Relaxed structures from a DFT study of Li on B's site in Al7BN8 (Cm)

They can include metastable forms and reference structures, such as a clean host or a free molecule. Learned potentials proposed many of the starting structures, and made any amorphous part.

A periodic cell (Al42B5LiN48, charge -2), relaxed in HSE06:
96
Lattice="9.7657 0 0.0055 4.8829 -9.1373 0.0027 -0.0177 0 -10.5579" pbc="T T T"
Al 4.858 -3.041 -10.551
Al 0.006 0 -10.551
Al 5.003 -6.082 -10.536
Al 9.74 -6.098 -10.548
N 12.894 -6.084 -10.533
N 8.011 -3.054 -10.536
Al 9.886 -3.056 -10.533
N 3.118 0 -10.534
Al 5.001 0 -10.538
Al 7.376 -7.596 -9.67
N 10.409 -7.595 -9.674
Al 12.265 -7.583 -9.652
Al 7.382 -1.555 -9.655
Al 2.494 -1.542 -9.673
N 5.527 -1.543 -9.677
N 5.48 -7.626 -9.643
Al 2.484 -4.604 -9.631
N 10.361 -4.602 -9.624
N 5.479 -4.536 -9.627
Al 7.366 -4.533 -9.627
N 10.364 -1.511 -9.641
N 8.045 -7.384 -8
N 3.163 -1.755 -8.003
Al 4.905 -7.601 -7.853
Al 9.855 -7.586 -7.885
Al 4.973 -1.553 -7.887
Al 9.788 -1.536 -7.851
N 12.746 -7.466 -7.804
N 3.018 -4.772 -7.784
Al 4.932 -4.575 -7.844
Al 9.815 -4.564 -7.841
N 7.902 -4.367 -7.781
N 7.864 -1.671 -7.807
N 5.534 -6.085 -6.996
N 10.602 -6.078 -6.998
B 12.211 -6.099 -7.019
Al 7.384 -6.035 -7.002
Al 2.502 -3.103 -7.005
N 5.72 -3.061 -7.001
N 10.417 -3.052 -6.994
B 7.328 -3.04 -7.021
N 0.478 0 -7.027
Li 2.516 0 -7.018
N 5.503 -0.001 -6.991
Al 7.393 -0.001 -6.968
N 12.755 -6.1 -5.388
N 7.873 -3.038 -5.391
Al 4.883 -6.099 -5.28
N 8.007 -6.087 -5.251
Al 9.888 -6.096 -5.258
N 3.124 -3.051 -5.254
Al 5.005 -3.043 -5.261
Al 9.766 -3.039 -5.277
Al 0.088 0 -5.263
Al 4.88 -0.001 -5.224
N 7.961 0 -5.208
N 3.071 0 -5.013
N 5.497 -4.594 -4.36
Al 7.38 -4.59 -4.375
Al 2.498 -4.548 -4.377
N 10.38 -4.544 -4.357
N 5.481 -7.587 -4.342
Al 7.378 -7.575 -4.307
N 10.401 -7.61 -4.333
Al 12.261 -7.636 -4.344
Al 2.495 -1.563 -4.31
N 10.364 -1.551 -4.339
N 5.519 -1.528 -4.336
Al 7.379 -1.503 -4.346
Al 4.96 -7.623 -2.57
Al 9.834 -7.593 -2.573
Al 4.959 -4.56 -2.585
Al 9.841 -4.578 -2.582
Al 4.951 -1.545 -2.576
Al 9.843 -1.515 -2.567
N 12.808 -7.748 -2.492
N 7.916 -7.431 -2.464
N 7.926 -4.676 -2.533
N 3.043 -4.462 -2.536
N 3.033 -1.707 -2.467
N 7.926 -1.39 -2.494
N 5.706 -6.082 -1.735
B 7.356 -6.081 -1.707
N 10.432 -6.082 -1.707
Al 12.271 -6.091 -1.696
B 2.473 -3.057 -1.709
N 5.549 -3.055 -1.71
N 10.589 -3.056 -1.732
Al 7.388 -3.047 -1.698
N 0.676 0 -1.717
Al 2.517 0 -1.711
N 5.708 0 -1.743
B 7.35 0 -1.712
N 7.858 -6.052 -0.169
N 2.975 -3.086 -0.173
N 7.891 0 -0.129

A periodic cell (Al42B5LiN48, charge -1, net moment 1 μB), relaxed in HSE06 with forces of up to 0.13 eV/Å left:
96
Lattice="9.7657 0 0.0055 4.8829 -9.1373 0.0027 -0.0177 0 -10.5579" pbc="T T T"
Al 5.003 -6.077 -10.541
N 12.895 -6.089 -10.534
Al 9.886 -3.062 -10.538
N 8.012 -3.049 -10.537
N 3.119 -0.001 -10.531
Al 5 0 -10.541
Al 7.382 -7.593 -9.68
N 10.404 -7.594 -9.669
Al 12.26 -7.589 -9.664
Al 2.498 -1.546 -9.682
N 5.519 -1.544 -9.673
Al 7.374 -1.55 -9.667
N 5.485 -7.629 -9.648
Al 2.486 -4.609 -9.634
N 10.364 -4.602 -9.623
N 5.481 -4.536 -9.626
Al 7.369 -4.53 -9.63
N 10.366 -1.509 -9.645
N 8.02 -7.402 -7.987
N 3.137 -1.736 -7.991
Al 9.844 -7.581 -7.89
Al 4.89 -7.532 -7.896
Al 4.962 -1.558 -7.892
Al 9.77 -1.606 -7.892
N 12.752 -7.487 -7.802
N 3.022 -4.775 -7.782
Al 4.936 -4.567 -7.848
Al 9.819 -4.572 -7.845
N 7.904 -4.363 -7.778
N 7.865 -1.652 -7.805
Li 7.591 -9.135 -7.017
N 5.533 -6.079 -6.99
N 10.602 -6.085 -6.998
B 12.21 -6.088 -7.002
Al 7.384 -6.028 -6.999
Al 2.501 -3.109 -7.001
N 5.719 -3.054 -7.002
N 10.416 -3.059 -6.988
B 7.327 -3.048 -7.007
N 0.389 0 -7.019
N 5.469 -0.001 -6.989
Al 7.341 -0.001 -6.974
N 12.754 -6.1 -5.39
N 7.872 -3.039 -5.392
Al 4.881 -6.088 -5.274
N 8.009 -6.088 -5.253
Al 9.89 -6.097 -5.253
N 3.127 -3.052 -5.256
Al 9.764 -3.051 -5.271
Al 5.008 -3.042 -5.257
Al 0.099 -0.001 -5.179
Al 4.864 -0.001 -5.215
N 7.981 -0.001 -5.237
N 3.035 0 -5.035
N 5.501 -4.591 -4.359
Al 7.382 -4.593 -4.37
Al 2.5 -4.546 -4.371
N 10.384 -4.548 -4.356
Al 7.379 -1.504 -4.35
N 5.484 -7.575 -4.335
Al 7.382 -7.564 -4.299
N 10.398 -7.619 -4.337
Al 12.261 -7.635 -4.348
Al 2.498 -1.574 -4.303
N 10.366 -1.564 -4.332
N 5.516 -1.519 -4.34
Al 4.962 -7.618 -2.559
Al 9.841 -7.594 -2.569
Al 4.962 -4.559 -2.584
Al 9.844 -4.58 -2.581
Al 4.958 -1.545 -2.572
Al 9.844 -1.521 -2.556
N 12.811 -7.75 -2.502
N 7.923 -7.435 -2.465
N 7.93 -4.677 -2.532
N 3.048 -4.461 -2.534
N 3.039 -1.702 -2.469
N 7.928 -1.389 -2.504
N 5.709 -6.08 -1.732
B 7.36 -6.081 -1.709
N 10.435 -6.083 -1.707
Al 12.272 -6.091 -1.699
B 2.477 -3.057 -1.712
N 5.552 -3.055 -1.71
N 10.592 -3.058 -1.729
Al 7.39 -3.047 -1.702
N 0.678 0 -1.72
Al 2.52 0 -1.708
N 5.712 0 -1.742
B 7.35 0 -1.722
N 7.86 -6.05 -0.169
N 2.977 -3.088 -0.172
N 7.889 -0.001 -0.136
Al 9.76 -6.095 0.006
Al 4.877 -3.044 0.002
Al 0.019 0 -0.002

A periodic cell (Al42B5LiN48, charge +4), relaxed in DD-RSH-CAM with forces of up to 0.21 eV/Å left:
96
Lattice="9.7657 0 0.0055 4.8829 -9.1373 0.0027 -0.0177 0 -10.5579" pbc="T T T"
Al 9.764 -6.103 -10.551
Al 4.877 -3.061 -10.549
Al 5.005 -0.006 -10.523
Al 7.183 -7.596 -10.17
Al 2.309 -1.551 -10.185
Al 12.27 -7.59 -9.791
Al 7.365 -1.572 -9.8
N 5.441 -7.635 -9.663
Al 2.462 -4.632 -9.661
Al 7.35 -4.532 -9.663
N 10.339 -1.527 -9.664
N 10.389 -7.6 -9.63
N 10.363 -4.609 -9.625
N 5.486 -4.547 -9.626
N 5.479 -1.557 -9.633
Al 4.828 -7.597 -7.894
N 7.906 -7.624 -7.853
Al 4.95 -4.603 -7.877
Al 9.814 -4.56 -7.882
N 7.738 -1.71 -7.86
Al 9.661 -1.585 -7.931
Al 10.65 -7.592 -7.826
N 12.638 -7.458 -7.832
N 3.067 -4.784 -7.828
N 7.933 -4.405 -7.806
Al 5.739 -1.569 -7.829
N 7.856 -8.678 -7.584
N 5.53 -6.141 -7.019
N 10.624 -5.987 -6.953
N 5.734 -3.168 -6.953
N 10.443 -2.994 -7.028
N 0.154 -0.039 -7.019
B 12.249 -6.063 -6.948
B 7.343 -3.14 -6.943
N 5.643 -0.013 -6.928
Al 7.673 -0.026 -6.878
Al 7.274 -5.784 -6.837
Al 2.353 -3.54 -6.77
Li 1.929 -0.777 -6.474
N 12.762 -6.085 -5.412
N 7.88 -3.069 -5.42
Al 4.883 -6.118 -5.256
N 8.01 -6.105 -5.256
N 3.123 -3.055 -5.255
Al 9.759 -3.024 -5.251
Al 4.887 -9.123 -5.154
Al 9.887 -6.091 -5.223
Al 5.009 -3.067 -5.228
Al 4.909 -0.018 -5.203
N 7.94 -0.009 -5.104
N 3.067 -0.041 -5.04
N 5.503 -4.617 -4.358
N 10.395 -4.53 -4.366
N 10.401 -1.544 -4.359
N 5.492 -7.591 -4.341
Al 7.377 -7.599 -4.32
N 10.381 -7.608 -4.332
Al 12.225 -7.636 -4.307
Al 2.504 -4.57 -4.3
Al 7.379 -4.603 -4.328
N 5.499 -1.556 -4.325
Al 7.344 -1.523 -4.313
Al 2.525 -1.593 -4.239
Al 4.959 -7.625 -2.571
Al 9.847 -7.592 -2.567
Al 4.978 -4.565 -2.575
Al 9.849 -4.593 -2.581
Al 4.982 -1.564 -2.555
Al 9.842 -1.525 -2.578
N 12.809 -7.748 -2.488
N 7.921 -7.425 -2.483
N 7.931 -4.701 -2.532
N 3.054 -4.456 -2.514
N 7.931 -1.414 -2.497
N 3.052 -1.736 -2.443
Al 2.538 -0.003 -1.855
B 7.356 -6.053 -1.782
B 2.475 -3.118 -1.761
B 7.335 -0.005 -1.757
N 5.726 -6.095 -1.728
N 10.433 -6.088 -1.701
Al 12.26 -6.098 -1.711
N 5.557 -3.07 -1.693
Al 7.384 -3.066 -1.721
N 10.61 -3.062 -1.736
N 0.702 -0.01 -1.719
N 5.702 -0.005 -1.727
N 7.894 -6.031 -0.153
N 7.869 -0.014 -0.161
N 3.005 -3.132 -0.141
N 12.906 -6.079 0.001
Al 4.98 -6.044 -0.005
N 8.025 -3.079 -0.003
Al 9.867 -3.115 -0.014
N 3.131 -0.003 -0.042
Al 9.727 -0.011 -0.041

A periodic cell (Al42B5LiN48, charge +2, net moment 2 μB), relaxed in DD-RSH-CAM with forces of up to 0.15 eV/Å left:
96
Lattice="9.7657 0 0.0055 4.8829 -9.1373 0.0027 -0.0177 0 -10.5579" pbc="T T T"
Al 5.014 -6.086 -10.548
N 12.909 -6.078 -10.536
Al 4.868 -3.071 -10.539
N 7.99 -3.06 -10.546
N 3.115 -0.002 -10.54
Al 4.999 -0.013 -10.533
Al 2.312 -1.524 -10.053
Al 7.378 -1.474 -9.871
Al 7.387 -7.593 -9.67
N 10.435 -7.612 -9.69
Al 12.272 -7.578 -9.695
Al 2.457 -4.624 -9.651
N 5.492 -1.571 -9.653
N 10.292 -1.539 -9.698
N 5.484 -7.651 -9.644
N 5.489 -4.556 -9.611
N 10.331 -4.622 -9.617
Al 7.353 -4.542 -9.639
N 8.124 -7.351 -8.025
Al 9.566 -1.644 -7.982
N 7.761 -1.272 -8.046
Al 4.887 -7.529 -7.918
Al 9.928 -7.548 -7.926
Al 4.947 -4.608 -7.857
Al 9.781 -4.622 -7.854
Al 5.851 -1.575 -7.857
N 12.775 -7.374 -7.796
N 3.05 -4.673 -7.825
N 7.887 -4.407 -7.716
N 1.708 -0.545 -7.426
N 0.548 -0.086 -7.081
N 10.351 -9.134 -6.957
Al 12.258 -8.941 -6.952
N 5.549 -6.119 -6.992
Al 7.393 -6.114 -6.972
N 10.645 -6.061 -6.986
B 12.227 -6.098 -6.969
N 10.327 -3.046 -7.031
Li 8.17 -8.904 -6.876
N 5.778 -3.174 -6.92
Al 2.321 -3.361 -6.829
B 7.248 -3.49 -6.725
N 12.774 -6.081 -5.407
N 7.858 -3.133 -5.384
Al 4.899 -6.109 -5.27
Al 9.743 -3.074 -5.258
N 3.117 -3.041 -5.266
N 8.005 -0.008 -5.255
N 8.024 -6.117 -5.241
Al 9.906 -6.114 -5.241
Al 4.992 -3.066 -5.208
Al 0.097 -0.022 -5.181
Al 4.944 -0.018 -5.132
N 3.128 -0.011 -4.961
N 5.508 -7.607 -4.363
N 10.404 -4.552 -4.369
N 10.367 -1.581 -4.363
Al 7.388 -1.518 -4.355
Al 7.408 -7.587 -4.283
N 10.446 -7.613 -4.325
Al 12.292 -7.632 -4.342
Al 7.366 -4.676 -4.3
Al 2.512 -4.564 -4.325
N 5.489 -4.617 -4.338
Al 2.5 -1.561 -4.29
N 5.545 -1.563 -4.325
Al 4.978 -7.623 -2.58
Al 9.86 -7.591 -2.566
Al 4.967 -4.57 -2.557
Al 9.852 -4.599 -2.587
Al 4.969 -1.56 -2.558
Al 9.849 -1.528 -2.574
N 12.828 -7.736 -2.527
N 7.94 -7.422 -2.461
N 7.94 -4.696 -2.514
N 3.05 -4.447 -2.517
N 3.034 -1.721 -2.458
N 7.942 -1.412 -2.53
Al 7.42 -9.1 -1.759
B 12.24 -9.104 -1.755
B 2.466 -3.079 -1.768
N 5.717 -6.096 -1.732
B 7.368 -6.091 -1.695
N 10.448 -6.085 -1.706
Al 12.278 -6.097 -1.694
N 5.548 -3.065 -1.691
Al 7.381 -3.068 -1.724
N 10.604 -3.067 -1.742
N 0.701 -0.011 -1.742
N 5.706 -0.007 -1.743
N 12.773 -9.088 -0.24
N 7.858 -6.065 -0.158
Al 4.878 -9.111 -0.052
N 2.985 -3.101 -0.116
Al 9.756 -6.119 -0.008
Al 9.855 -3.121 -0.022

A periodic cell (Al42B5LiN48, charge +1, net moment 1 μB), relaxed in DD-RSH-CAM with forces of up to 0.29 eV/Å left:
96
Lattice="9.7657 0 0.0055 4.8829 -9.1373 0.0027 -0.0177 0 -10.5579" pbc="T T T"
Al 4.999 -6.074 -10.554
N 7.972 -3.062 -10.551
N 7.985 -9.132 -10.505
N 12.892 -6.046 -10.526
Al 4.829 -3.039 -10.524
Al 4.987 -0.009 -10.52
Al 7.402 -1.459 -9.874
N 5.497 -7.645 -9.687
Al 7.396 -7.57 -9.687
N 10.428 -7.604 -9.673
Al 12.275 -7.557 -9.682
N 10.193 -1.524 -9.739
Al 2.271 -1.421 -9.725
Al 2.448 -4.578 -9.626
N 10.321 -4.608 -9.615
N 5.463 -4.544 -9.608
Al 7.332 -4.529 -9.634
N 5.511 -1.558 -9.643
N 8.089 -7.364 -8.014
Al 9.559 -1.656 -7.988
N 7.768 -1.254 -8.045
Al 4.994 -7.626 -7.938
Al 9.894 -7.574 -7.909
Al 4.903 -4.618 -7.85
N 12.84 -7.366 -7.81
N 3.002 -4.583 -7.777
Al 9.794 -4.639 -7.843
Al 5.868 -1.571 -7.848
N 7.875 -4.415 -7.719
N 1.995 -1.098 -7.678
N 0.862 -0.283 -7.184
N 10.376 -9.133 -6.951
Al 12.278 -8.914 -6.966
N 5.546 -6.149 -7.007
Al 7.39 -6.102 -6.969
N 10.646 -6.091 -6.99
B 12.235 -6.04 -6.964
N 10.255 -3.085 -7.018
N 5.772 -3.182 -6.921
Al 2.31 -3.031 -6.894
Li 7.866 -8.853 -6.823
B 7.243 -3.494 -6.728
N 12.775 -6.077 -5.403
N 7.846 -3.145 -5.377
Al 4.896 -6.127 -5.285
Al 9.737 -3.106 -5.257
N 3.109 -3.023 -5.26
Al 0.228 -0.082 -5.272
N 8.086 -0.015 -5.294
N 8.026 -6.124 -5.235
Al 9.916 -6.128 -5.243
Al 4.981 -3.066 -5.209
Al 4.92 -0.022 -5.155
N 3.109 -0.012 -4.941
N 5.52 -7.632 -4.395
Al 12.317 -7.645 -4.363
N 10.398 -4.575 -4.36
Al 2.507 -4.545 -4.351
N 10.38 -1.617 -4.356
Al 7.403 -1.508 -4.377
Al 7.412 -7.585 -4.258
N 10.458 -7.634 -4.33
Al 7.359 -4.678 -4.298
N 5.479 -4.627 -4.342
Al 2.512 -1.573 -4.254
N 5.551 -1.556 -4.331
Al 4.978 -7.627 -2.606
Al 9.86 -7.595 -2.566
Al 4.948 -4.566 -2.557
Al 9.854 -4.597 -2.583
Al 4.969 -1.551 -2.557
Al 9.839 -1.529 -2.58
N 12.826 -7.724 -2.539
N 7.934 -4.695 -2.514
N 3.04 -4.428 -2.507
N 7.929 -1.405 -2.539
N 7.937 -7.429 -2.442
N 3.04 -1.707 -2.437
B 12.229 -9.091 -1.756
N 0.693 -0.007 -1.767
Al 7.412 -9.125 -1.708
N 5.709 -6.095 -1.743
B 7.365 -6.087 -1.69
N 10.445 -6.087 -1.703
Al 12.277 -6.079 -1.696
N 5.532 -3.061 -1.683
Al 7.368 -3.064 -1.724
N 10.592 -3.063 -1.745
B 2.449 -3.03 -1.713
N 5.699 -0.003 -1.738
N 12.76 -9.061 -0.249
N 7.86 -6.044 -0.156
Al 14.629 -9.105 -0.078
Al 9.761 -6.107 0
Al 9.851 -3.104 -0.031
N 2.937 -3.008 -0.04

A periodic cell (Al42B5LiN48), relaxed in DD-RSH-CAM:
96
Lattice="9.7657 0 0.0055 4.8829 -9.1373 0.0027 -0.0177 0 -10.5579" pbc="T T T"
Al 0.002 -0.001 -10.556
Al 5.006 -6.079 -10.542
N 12.899 -6.091 -10.535
Al 9.887 -3.06 -10.539
N 8.015 -3.047 -10.539
N 3.117 -0.001 -10.52
Al 4.999 0 -10.537
Al 7.38 -7.588 -9.681
N 10.401 -7.591 -9.674
Al 12.254 -7.588 -9.674
Al 7.37 -1.552 -9.678
Al 2.495 -1.55 -9.683
N 5.516 -1.548 -9.677
N 5.485 -7.629 -9.642
Al 2.482 -4.616 -9.639
N 10.363 -4.599 -9.623
N 5.48 -4.538 -9.626
Al 7.366 -4.524 -9.636
N 10.366 -1.509 -9.639
N 8.024 -7.399 -7.981
N 3.139 -1.738 -7.983
Al 9.852 -7.563 -7.9
Al 4.875 -7.529 -7.898
Al 4.97 -1.575 -7.902
Al 9.753 -1.61 -7.895
N 12.744 -7.491 -7.808
N 3.021 -4.776 -7.785
Al 4.938 -4.572 -7.85
Al 9.82 -4.566 -7.847
N 7.904 -4.364 -7.782
N 7.856 -1.647 -7.811
Li 7.635 -9.132 -7.185
N 5.533 -6.085 -6.991
N 10.6 -6.078 -6.996
B 12.207 -6.084 -7.009
Al 7.38 -6.019 -7.003
Al 2.497 -3.119 -7.006
N 5.718 -3.058 -7
B 7.323 -3.051 -7.015
N 10.416 -3.052 -6.989
N 0.371 -0.001 -7.012
N 5.454 0 -7.004
Al 7.336 0 -6.989
N 12.753 -6.102 -5.39
N 7.869 -3.036 -5.394
Al 4.876 -6.088 -5.279
N 8.004 -6.085 -5.254
Al 9.888 -6.088 -5.256
N 3.121 -3.054 -5.257
Al 5.004 -3.05 -5.259
Al 9.758 -3.051 -5.277
Al 0.038 -0.001 -5.173
Al 4.977 0 -5.227
N 7.942 -0.001 -5.237
N 3.111 -0.001 -4.9
Al 2.497 -4.558 -4.371
N 5.498 -4.595 -4.36
Al 7.379 -4.58 -4.37
N 10.382 -4.543 -4.357
N 5.487 -7.589 -4.344
N 10.394 -7.612 -4.332
Al 12.26 -7.624 -4.341
Al 7.357 -7.49 -4.254
Al 2.473 -1.648 -4.258
N 5.512 -1.526 -4.337
Al 7.377 -1.515 -4.343
N 10.369 -1.55 -4.343
Al 4.956 -7.621 -2.554
Al 9.853 -7.592 -2.556
Al 4.962 -4.558 -2.583
Al 9.844 -4.58 -2.58
Al 4.97 -1.545 -2.561
Al 9.84 -1.518 -2.552
N 12.81 -7.745 -2.505
N 7.933 -7.453 -2.461
N 7.928 -4.682 -2.534
N 3.046 -4.455 -2.534
N 3.05 -1.682 -2.466
N 7.929 -1.393 -2.507
N 5.712 -6.084 -1.737
B 7.356 -6.067 -1.696
N 10.439 -6.079 -1.709
Al 12.274 -6.087 -1.695
B 2.472 -3.075 -1.696
N 5.556 -3.057 -1.713
Al 7.391 -3.052 -1.699
N 10.595 -3.054 -1.733
N 0.676 0 -1.718
Al 2.513 0 -1.686
N 5.714 0 -1.739
B 7.351 -0.001 -1.714
N 7.863 -6.051 -0.168
N 2.98 -3.088 -0.171
N 7.891 -0.002 -0.136
Al 9.764 -6.089 0.002
Al 4.881 -3.049 -0.003

A periodic cell (Al42B5LiN48, charge -2), relaxed in DD-RSH-CAM with forces of up to 0.10 eV/Å left:
96
Lattice="9.7657 0 0.0055 4.8829 -9.1373 0.0027 -0.0177 0 -10.5579" pbc="T T T"
Al 9.742 -6.096 -10.55
Al 4.86 -3.042 -10.553
Al 0.007 0 -10.55
Al 5.001 -6.083 -10.536
N 12.892 -6.085 -10.533
N 8.01 -3.053 -10.536
Al 9.884 -3.055 -10.533
N 3.117 0 -10.531
Al 5.001 -0.001 -10.538
Al 7.378 -7.593 -9.669
N 10.408 -7.594 -9.675
Al 12.261 -7.582 -9.653
Al 7.379 -1.556 -9.656
Al 2.495 -1.545 -9.672
N 5.526 -1.544 -9.678
N 5.481 -7.625 -9.642
Al 2.483 -4.605 -9.633
N 10.362 -4.6 -9.625
N 5.479 -4.538 -9.628
Al 7.366 -4.532 -9.63
N 10.365 -1.512 -9.64
N 8.048 -7.377 -8.003
N 3.166 -1.762 -8.006
Al 4.901 -7.602 -7.853
Al 9.854 -7.584 -7.886
Al 4.972 -1.556 -7.889
Al 9.785 -1.536 -7.851
N 12.744 -7.467 -7.806
N 3.019 -4.77 -7.786
Al 4.934 -4.578 -7.845
Al 9.817 -4.561 -7.842
N 7.902 -4.368 -7.783
N 7.862 -1.669 -7.809
N 5.535 -6.087 -6.996
N 10.6 -6.076 -6.998
B 12.209 -6.097 -7.02
Al 7.386 -6.034 -7.004
Al 2.503 -3.104 -7.007
N 5.718 -3.063 -7.001
N 10.418 -3.05 -6.994
B 7.326 -3.041 -7.022
N 0.465 0 -7.026
Li 2.511 0 -7.016
N 5.5 -0.001 -6.991
Al 7.389 0 -6.968
N 12.758 -6.099 -5.385
N 7.875 -3.038 -5.388
Al 4.885 -6.1 -5.28
N 8.006 -6.088 -5.251
Al 9.888 -6.095 -5.257
N 3.124 -3.05 -5.254
Al 5.006 -3.044 -5.26
Al 9.768 -3.039 -5.278
Al 0.081 -0.001 -5.263
Al 4.881 -0.001 -5.222
N 7.955 0 -5.208
N 3.076 0 -5.004
N 5.499 -4.594 -4.36
Al 7.38 -4.591 -4.375
Al 2.498 -4.547 -4.378
N 10.382 -4.544 -4.357
N 5.482 -7.589 -4.343
Al 7.38 -7.577 -4.306
N 10.401 -7.608 -4.333
Al 12.259 -7.635 -4.344
Al 2.497 -1.561 -4.308
N 5.519 -1.53 -4.336
Al 7.377 -1.503 -4.347
N 10.365 -1.549 -4.34
Al 4.961 -7.625 -2.571
Al 9.836 -7.592 -2.572
Al 4.961 -4.561 -2.585
Al 9.844 -4.578 -2.583
Al 4.953 -1.547 -2.576
Al 9.845 -1.514 -2.568
N 12.809 -7.746 -2.494
N 7.917 -7.434 -2.464
N 7.928 -4.674 -2.535
N 3.046 -4.463 -2.538
N 3.035 -1.704 -2.467
N 7.928 -1.392 -2.496
N 5.705 -6.083 -1.733
B 7.357 -6.082 -1.704
N 10.434 -6.082 -1.708
Al 12.272 -6.09 -1.696
B 2.474 -3.055 -1.707
N 5.551 -3.056 -1.711
N 10.588 -3.055 -1.731
Al 7.389 -3.047 -1.698
N 0.676 0 -1.717
Al 2.516 0 -1.706
N 5.707 0 -1.741
B 7.35 0 -1.711
N 7.861 -6.052 -0.168
N 2.979 -3.086 -0.171
N 7.893 0 -0.126

A periodic cell (Al42B5LiN48, charge -1, net moment 1 μB), relaxed in DD-RSH-CAM with forces of up to 0.13 eV/Å left:
96
Lattice="9.7657 0 0.0055 4.8829 -9.1373 0.0027 -0.0177 0 -10.5579" pbc="T T T"
Al 0.003 -0.001 -10.557
Al 5.004 -6.077 -10.544
N 12.896 -6.09 -10.533
Al 9.887 -3.061 -10.541
N 8.013 -3.048 -10.536
N 3.117 0 -10.529
Al 4.999 -0.001 -10.541
Al 7.382 -7.591 -9.678
N 10.399 -7.594 -9.672
Al 12.251 -7.587 -9.668
Al 7.368 -1.552 -9.671
Al 2.499 -1.547 -9.68
N 5.517 -1.545 -9.675
N 5.481 -7.626 -9.643
Al 2.482 -4.61 -9.638
N 10.361 -4.599 -9.621
N 5.478 -4.539 -9.624
Al 7.365 -4.528 -9.634
N 10.364 -1.512 -9.639
N 8.027 -7.392 -7.994
N 3.143 -1.746 -7.997
Al 9.846 -7.575 -7.89
Al 4.874 -7.525 -7.897
Al 4.963 -1.564 -7.894
Al 9.755 -1.614 -7.894
N 12.745 -7.488 -7.808
N 3.021 -4.772 -7.785
Al 4.937 -4.568 -7.845
Al 9.82 -4.571 -7.841
N 7.904 -4.366 -7.782
N 7.86 -1.651 -7.81
Li 7.629 -9.135 -7.015
N 5.536 -6.083 -6.993
N 10.603 -6.081 -6.997
B 12.21 -6.085 -7.004
Al 7.388 -6.03 -6.999
Al 2.505 -3.108 -7.002
N 5.719 -3.057 -7.001
B 7.326 -3.052 -7.009
N 10.418 -3.055 -6.99
N 0.364 -0.001 -7.017
N 5.469 -0.001 -6.991
Al 7.34 -0.001 -6.973
N 12.757 -6.098 -5.391
N 7.874 -3.04 -5.393
Al 4.882 -6.092 -5.275
N 8.008 -6.089 -5.252
Al 9.89 -6.096 -5.253
N 3.126 -3.049 -5.255
Al 5.007 -3.043 -5.256
Al 9.765 -3.047 -5.272
Al 0.086 -0.001 -5.168
Al 4.869 -0.001 -5.21
N 7.975 -0.001 -5.233
N 3.047 0 -5.025
N 5.5 -4.593 -4.361
Al 7.381 -4.593 -4.371
Al 2.498 -4.544 -4.374
N 10.383 -4.546 -4.357
Al 7.377 -1.506 -4.352
N 5.485 -7.579 -4.334
Al 7.386 -7.57 -4.298
N 10.401 -7.616 -4.335
Al 12.26 -7.632 -4.349
Al 2.503 -1.569 -4.301
N 10.369 -1.56 -4.331
N 5.518 -1.523 -4.338
Al 4.962 -7.617 -2.558
Al 9.842 -7.592 -2.569
Al 4.963 -4.559 -2.585
Al 9.846 -4.58 -2.582
Al 4.959 -1.547 -2.572
Al 9.845 -1.521 -2.555
N 12.811 -7.748 -2.502
N 7.922 -7.437 -2.464
N 7.931 -4.677 -2.534
N 3.049 -4.462 -2.537
N 3.039 -1.702 -2.467
N 7.929 -1.39 -2.505
N 5.71 -6.081 -1.733
B 7.363 -6.082 -1.704
N 10.438 -6.082 -1.71
Al 12.274 -6.089 -1.698
B 2.479 -3.056 -1.707
N 5.555 -3.056 -1.713
N 10.593 -3.057 -1.73
Al 7.391 -3.049 -1.701
N 0.675 0 -1.718
Al 2.516 -0.001 -1.704
N 5.711 0 -1.742
B 7.35 -0.001 -1.719
N 7.864 -6.051 -0.166
N 2.981 -3.087 -0.169
N 7.891 0 -0.132
Al 9.764 -6.093 0.002
Al 4.881 -3.045 -0.001
